Calculated properties

Q: What does GGA-PBEsol give for WCoPt(110) surface (space group Imm2) (10.9 Å thick film)?
A: The electronic density of states near the Fermi level (within about 0.2 eV) is 0.936 states/eV per atom.

Q: What does r2SCAN meta-GGA give for the (100) surface of La6ZnIn (space group I4/mmm) (10.6 Å film)?
A: The electronic density of states near the Fermi level (within about 0.2 eV) is 1.113 states/eV per atom.

Task: estimate the MS0 result for SrNi$_4$Ga$_2$(101) surface (space group I4/mcm) (13.1 Å thick film).
Answer: electronic density of states near the Fermi level (within about 0.2 eV) 0.743 states/eV per atom

Q: What does DFT-LDA give for Mn$_5$Ir(10-10) surface (space group P-62m) (7.6 Å thick film)?
A: The electronic density of states near the Fermi level (within about 0.2 eV) is 1.343 states/eV per atom.

Task: estimate the GGA-PBEsol result for YNi$_2$Cu$_4$(101) surface (space group I4/mmm) (3.8 Å thick film).
Answer: electronic density of states near the Fermi level (within about 0.2 eV) 0.549 states/eV per atom

Q: What does HSEsol give for NiAu$_4$Ag(110) surface (space group P4/mmm) (8.1 Å thick film)?
A: The electronic density of states near the Fermi level (within about 0.2 eV) is 0.318 states/eV per atom.

Q: What does SG4 give for BaIrGa$_2$ (space group P6$_3$/mmc)?
A: The electronic density of states near the Fermi level (within about 0.2 eV) is 0.782 states/eV per atom.

Q: What does GGA-PBEsol give for a slab cut parallel to the (100) plane of Pt$_3$Ni (about 8 Å thick, with vanadium in place of the outermost nickel)?
A: The electronic density of states near the Fermi level (within about 0.2 eV) is 1.256 states/eV per atom, the spin polarisation near the Fermi level is -4.62 % and the largest on-site spin moment is 0.123 Bohr magnetons.

Q: What does r2SCAN meta-GGA give for the (11-20) surface of Zr2SbP (space group P63/mmc) (7.6 Å film)?
A: The electronic density of states near the Fermi level (within about 0.2 eV) is 0.551 states/eV per atom.

Task: estimate the mBEEF result for ScAl$_2$(11-20) surface (space group P6/mmm) (6.7 Å thick film).
Answer: electronic density of states near the Fermi level (within about 0.2 eV) 0.616 states/eV per atom

Q: What does mBEEF give for a slab cut parallel to the (10-10) plane of ScZr$_8$ (film thickness ca. 7 Å, Miller–Bravais indices {11-20} in the hexagonal parent, Ti substitution at the outermost Zr positions)?
A: The electronic density of states near the Fermi level (within about 0.2 eV) is 1.192 states/eV per atom, the spin polarisation near the Fermi level is 32.83 % and the largest on-site spin moment is 1.425 Bohr magnetons.

Q: What does HSE06 hybrid DFT give for the (100) surface of Au2Cu2Sn (space group P4/mbm) (10.4 Å film)?
A: The electronic density of states near the Fermi level (within about 0.2 eV) is 0.234 states/eV per atom.

Q: What does r2SCAN+SOC give for HfZr$_2$MoC$_4$ (space group R3m)?
A: The electronic density of states near the Fermi level (within about 0.2 eV) is 0.221 states/eV per atom.

Q: What does GGA-PBEsol give for a slab cut parallel to the (100) plane of Sc$_4$FeCo$_3$ (roughly 9 Å in thickness, corresponding to a {110} face of the cubic parent)?
A: The electronic density of states near the Fermi level (within about 0.2 eV) is 1.161 states/eV per atom, the spin polarisation near the Fermi level is -37.70 % and the largest on-site spin moment is 2.020 Bohr magnetons.

Q: What does HSE06 hybrid DFT give for Y$_3$CuZn$_2$(101) surface (space group P4/mmm) (6.6 Å thick film)?
A: The electronic density of states near the Fermi level (within about 0.2 eV) is 0.803 states/eV per atom.

Q: What does DFT-LDA give for the (100) surface of CaIrSn (space group P4/nmm) (4.4 Å film)?
A: The electronic density of states near the Fermi level (within about 0.2 eV) is 0.877 states/eV per atom.

Q: What does HSE06 hybrid DFT give for the (101) surface of TiBi2 (space group I4/mcm) (6.7 Å film)?
A: The electronic density of states near the Fermi level (within about 0.2 eV) is 0.471 states/eV per atom.

Q: What does HSE06 hybrid DFT give for a slab cut parallel to the (100) plane of LaPdGaAl$_2$ (film thickness ca. 9 Å, Miller indices {100} in the underlying tetragonal lattice, Tl substitution at the outermost Al positions)?
A: The electronic density of states near the Fermi level (within about 0.2 eV) is 0.508 states/eV per atom.

Q: What does HSE06 hybrid DFT give for a slab cut parallel to the (001) plane of ordered Ba$_{0.5}$Sr$_{0.5}$ (about 10 Å thick, with lanthanum in place of the outermost barium)?
A: The electronic density of states near the Fermi level (within about 0.2 eV) is 0.874 states/eV per atom.

Task: estimate the r2SCAN meta-GGA result for Au$_2$AgZn(11-20) surface (space group R-3m) (13.1 Å thick film).
Answer: electronic density of states near the Fermi level (within about 0.2 eV) 0.280 states/eV per atom

Q: What does rMS-RPBEl give for a slab cut parallel to the (001) plane of Pt$_6$Ni$_2$Al (~8 Å thick, indexed on the ordered crystal's axes, outermost Pt replaced by Pd)?
A: The electronic density of states near the Fermi level (within about 0.2 eV) is 0.839 states/eV per atom, the spin polarisation near the Fermi level is -21.74 % and the largest on-site spin moment is 0.925 Bohr magnetons.

Task: estimate the r2SCAN meta-GGA result for Zr$_2$Co$_2$Au(100) surface (space group P4/mbm) (6.9 Å thick film).
Answer: electronic density of states near the Fermi level (within about 0.2 eV) 0.858 states/eV per atom

Task: estimate the r2SCAN+rVV10 result for an isolated sheet of Cu$_2$Te (space group Cmcm) (2-layer stack) (remark: doubtful: the k-mesh, or the interpolation on it, may be too coarse).
Answer: electronic density of states near the Fermi level (within about 0.2 eV) 0.571 states/eV per atom

Task: estimate the GGA-PBEsol result for the (010) surface of SrFe2ZrO6 (space group Pmn21) (11.0 Å film) (remark: not the ground state).
Answer: electronic density of states near the Fermi level (within about 0.2 eV) 0.474 states/eV per atom, spin polarisation near the Fermi level -74.97 % and largest on-site spin moment 3.265 Bohr magnetons